InS₆Sc₃ [R3] by r2SCAN + spin-orbit coupling -> intrinsic carrier conc. (T = 900 K) 4.9e+15 per cm³
Ag₂BaGeS₃Se [Cm] by r2SCAN + spin-orbit coupling (remark: The undoped crystal's own electrons and holes change the coefficient by 10 μV/K or more up to 10¹⁸ per cm³ at 900 K, and the second set's often at heavier doping and lower temperature too. Those values hang on the gap, and on giving electrons and holes the same relaxation time. r2SCAN usually makes a gap too narrow. HSE06 gives these bands a gap of 1.44 eV) -> intrinsic carrier conc. (T = 600 K) 4.1e+15 per cm³, intrinsic carrier conc. (T = 900 K) 1.3e+17 per cm³
LaMg₃Sb₃ [R3̄] by r2SCAN + spin-orbit coupling (remark: The undoped crystal's own electrons and holes change the coefficient by 10 μV/K or more up to 10¹⁸ per cm³ at 900 K, and the second set's often at heavier doping and lower temperature too. Those values hang on the gap, and on giving electrons and holes the same relaxation time. r2SCAN usually makes a gap too narrow. HSE06 gives these bands a gap of 0.97 eV) -> intrinsic carrier conc. (T = 600 K) 1.3e+16 per cm³, intrinsic carrier conc. (T = 900 K) 4.9e+17 per cm³
Cu2CdGeSe2S2 [Fmm2] by HSE06 + spin-orbit coupling -> intrinsic carrier conc. (T = 600 K) 1.9e+14 per cm³, intrinsic carrier conc. (T = 900 K) 2e+16 per cm³
HgMg₃Te₄ [P4̄3m] by HSE06 + spin-orbit coupling -> intrinsic carrier conc. (T = 900 K) 9.1e+14 per cm³
AsSe₂ [C2/m] by HSE06 + spin-orbit coupling -> intrinsic carrier conc. (T = 600 K) 2.8e+15 per cm³, intrinsic carrier conc. (T = 900 K) 1.7e+17 per cm³
AgGaGeSe₄ [I4̄] by r2SCAN + spin-orbit coupling -> intrinsic carrier conc. (T = 900 K) 7e+15 per cm³
Ga2SbP [P-4m2] by HSE06 + spin-orbit coupling -> intrinsic carrier conc. (T = 600 K) 1e+16 per cm³, intrinsic carrier conc. (T = 900 K) 2.5e+17 per cm³
CaP₄Sr₂ [Fdd2] by HSE06 + spin-orbit coupling -> intrinsic carrier conc. (T = 900 K) 2.9e+16 per cm³
MgTe₄Y₂ [C2/m] by HSE06 + spin-orbit coupling -> intrinsic carrier conc. (T = 600 K) 3.3e+14 per cm³, intrinsic carrier conc. (T = 900 K) 4.3e+16 per cm³
CdInSbTe [R3m] by HSE06 + spin-orbit coupling -> intrinsic carrier conc. (T = 300 K) 2.3e+13 per cm³, intrinsic carrier conc. (T = 600 K) 1.8e+16 per cm³, intrinsic carrier conc. (T = 900 K) 2.4e+17 per cm³
silver monofluorophosphate [C2/c] by r2SCAN + spin-orbit coupling (remark: The undoped crystal's own electrons and holes change the coefficient by 10 μV/K or more up to 10¹⁸ per cm³ at 900 K, and the second set's often at heavier doping and lower temperature too. Those values hang on the gap, and on giving electrons and holes the same relaxation time. r2SCAN usually makes a gap too narrow. HSE06 gives these bands a gap of 2.65 eV; The holes are so heavy that they may hop rather than move in bands, which the calculation assumes) -> intrinsic carrier conc. (T = 900 K) 6.6e+16 per cm³
BaSn [Cmcm] by r2SCAN + spin-orbit coupling (remark: The undoped crystal's own electrons and holes change the coefficient by 10 μV/K or more up to 10²⁰ per cm³ at 300 K, up to 10²⁰ at 600 K and up to 10²¹ at 900 K, and the second set's often at heavier doping and lower temperature too. Those values, of which some even have their sign reversed, hang on the overlap, and on giving electrons and holes the same relaxation time. r2SCAN can close a real gap. HSE06 gives these bands no gap) -> intrinsic carrier conc. (T = 300 K) 3.3e+20 per cm³, intrinsic carrier conc. (T = 600 K) 3.8e+20 per cm³, intrinsic carrier conc. (T = 900 K) 4.8e+20 per cm³
MoS₄W [Cmm2] by r2SCAN + spin-orbit coupling (remark: The undoped crystal's own electrons and holes change the coefficient by 10 μV/K or more up to 10¹⁸ per cm³ at 900 K, and the second set's often at heavier doping and lower temperature too. Those values hang on the gap, and on giving electrons and holes the same relaxation time. r2SCAN usually makes a gap too narrow. HSE06 gives these bands a gap of 1.49 eV) -> intrinsic carrier conc. (T = 600 K) 3.1e+15 per cm³, intrinsic carrier conc. (T = 900 K) 2e+17 per cm³
B₄ReTh [Cmmm] by HSE06 + spin-orbit coupling -> intrinsic carrier conc. (T = 300 K) 1.6e+21 per cm³, intrinsic carrier conc. (T = 600 K) 1.6e+21 per cm³, intrinsic carrier conc. (T = 900 K) 1.7e+21 per cm³
barium trisulfide [P4̄2₁m] by r2SCAN + spin-orbit coupling -> intrinsic carrier conc. (T = 900 K) 4.3e+15 per cm³